r2SCAN gives monoclinic Cu2SiS3 [Cc] a κ$_L$ along a at 300 K (BTE, r2SCAN) of 4.85 W/m·K, a lattice thermal cond. κ$_{latt}$ ∥ b (T = 300 K, r2SCAN, Boltzmann eq.) of 4.20 W/m·K, a c-axis κ$_{lat}$ at 300 K from first-principles Boltzmann transport (r²SCAN) of 4.73 W/m·K, a thermal-conductivity-weighted median phonon mean free path at 300 K from r2SCAN BTE calculations of 124.5 nm, an average lattice thermal conductivity κ$_L$ at 300 K without isotope scattering (Boltzmann transport equation, r2SCAN) of 4.54 W/m·K and a relative weight of four-phonon processes in the scattering of heat-conducting phonons at 300 K (r2SCAN Boltzmann transport) of 13.2 %. As measured, it has a thermal conductivity of 1.2 W/(m K) (low-temperature allotrope, polycrystal, 298 K).

r2SCAN gives Ag$_3$GaIn$_2$Se$_6$ [#5] a κ$_L$ along a at 300 K (BTE, r2SCAN) of 0.66 W/m·K, a lattice thermal cond. κ$_{latt}$ ∥ b (T = 300 K, r2SCAN, Boltzmann eq.) of 0.57 W/m·K, a c-axis κ$_{lat}$ at 300 K from first-principles Boltzmann transport (r²SCAN) of 0.70 W/m·K, a thermal-conductivity-weighted median phonon mean free path at 300 K from r2SCAN BTE calculations of 19.1 nm, an average lattice thermal conductivity κ$_L$ at 300 K without isotope scattering (Boltzmann transport equation, r2SCAN) of 0.65 W/m·K and a relative weight of four-phonon processes in the scattering of heat-conducting phonons at 300 K (r2SCAN Boltzmann transport) of 30.2 %.

r2SCAN+rVV10 predicts that AlSe [P63/mmc] has a κ$_L$ along a at 300 K (BTE, r2SCAN) of 35.16 W/m·K, a lattice thermal cond. κ$_{latt}$ ∥ b (T = 300 K, r2SCAN, Boltzmann eq.) of 35.16 W/m·K, a c-axis κ$_{lat}$ at 300 K from first-principles Boltzmann transport (r²SCAN) of 1.99 W/m·K, a thermal-conductivity-weighted median phonon mean free path at 300 K from r2SCAN BTE calculations of 99.3 nm, an average lattice thermal conductivity κ$_L$ at 300 K without isotope scattering (Boltzmann transport equation, r2SCAN) of 27.62 W/m·K and a relative weight of four-phonon processes in the scattering of heat-conducting phonons at 300 K (r2SCAN Boltzmann transport) of 11.0 %.

r2SCAN+rVV10 predicts that AgZn2AlSe4 [I-42m] has a κ$_L$ along a at 300 K (BTE, r2SCAN) of 3.15 W/m·K, a lattice thermal cond. κ$_{latt}$ ∥ b (T = 300 K, r2SCAN, Boltzmann eq.) of 3.15 W/m·K, a c-axis κ$_{lat}$ at 300 K from first-principles Boltzmann transport (r²SCAN) of 2.70 W/m·K, a thermal-conductivity-weighted median phonon mean free path at 300 K from r2SCAN BTE calculations of 49.6 nm, an average lattice thermal conductivity κ$_L$ at 300 K without isotope scattering (Boltzmann transport equation, r2SCAN) of 3.04 W/m·K and a relative weight of four-phonon processes in the scattering of heat-conducting phonons at 300 K (r2SCAN Boltzmann transport) of 24.0 %.

r2SCAN predicts that Cu$_2$In$_2$S$_3$Te [#5] has a κ$_L$ along a at 300 K (BTE, r2SCAN) of 6.35 W/m·K, a lattice thermal cond. κ$_{latt}$ ∥ b (T = 300 K, r2SCAN, Boltzmann eq.) of 5.96 W/m·K, a c-axis κ$_{lat}$ at 300 K from first-principles Boltzmann transport (r²SCAN) of 6.59 W/m·K, a thermal-conductivity-weighted median phonon mean free path at 300 K from r2SCAN BTE calculations of 137.8 nm, an average lattice thermal conductivity κ$_L$ at 300 K without isotope scattering (Boltzmann transport equation, r2SCAN) of 6.31 W/m·K and a relative weight of four-phonon processes in the scattering of heat-conducting phonons at 300 K (r2SCAN Boltzmann transport) of 16.7 %.

r2SCAN+rVV10 gives AgGaMgTe$_3$ [#8] a κ$_L$ along a at 300 K (BTE, r2SCAN) of 1.72 W/m·K, a lattice thermal cond. κ$_{latt}$ ∥ b (T = 300 K, r2SCAN, Boltzmann eq.) of 2.52 W/m·K, a c-axis κ$_{lat}$ at 300 K from first-principles Boltzmann transport (r²SCAN) of 1.72 W/m·K, a thermal-conductivity-weighted median phonon mean free path at 300 K from r2SCAN BTE calculations of 44.3 nm, an average lattice thermal conductivity κ$_L$ at 300 K without isotope scattering (Boltzmann transport equation, r2SCAN) of 2.00 W/m·K and a relative weight of four-phonon processes in the scattering of heat-conducting phonons at 300 K (r2SCAN Boltzmann transport) of 26.4 %.

r2SCAN+rVV10 gives NaCl-type calcium monotelluride a κ$_L$ along a at 300 K (BTE, r2SCAN) of 11.62 W/m·K, a lattice thermal cond. κ$_{latt}$ ∥ b (T = 300 K, r2SCAN, Boltzmann eq.) of 11.62 W/m·K, a c-axis κ$_{lat}$ at 300 K from first-principles Boltzmann transport (r²SCAN) of 11.62 W/m·K, a thermal-conductivity-weighted median phonon mean free path at 300 K from r2SCAN BTE calculations of 49.5 nm, an average lattice thermal conductivity κ$_L$ at 300 K without isotope scattering (Boltzmann transport equation, r2SCAN) of 12.13 W/m·K and a relative weight of four-phonon processes in the scattering of heat-conducting phonons at 300 K (r2SCAN Boltzmann transport) of 12.8 %.

r2SCAN+rVV10 predicts that Na$_2$P$_4$Sr$_3$ [#14] has a κ$_L$ along a at 300 K (BTE, r2SCAN) of 2.38 W/m·K, a lattice thermal cond. κ$_{latt}$ ∥ b (T = 300 K, r2SCAN, Boltzmann eq.) of 2.02 W/m·K, a c-axis κ$_{lat}$ at 300 K from first-principles Boltzmann transport (r²SCAN) of 2.24 W/m·K, a thermal-conductivity-weighted median phonon mean free path at 300 K from r2SCAN BTE calculations of 46.0 nm, an average lattice thermal conductivity κ$_L$ at 300 K without isotope scattering (Boltzmann transport equation, r2SCAN) of 2.20 W/m·K and a relative weight of four-phonon processes in the scattering of heat-conducting phonons at 300 K (r2SCAN Boltzmann transport) of 6.2 %.